{"formula": "NaFe(SeO4)2", "sg": "C2/m, monoclinic", "xc": "r2SCAN", "E_f [eV per atom]": -1.11}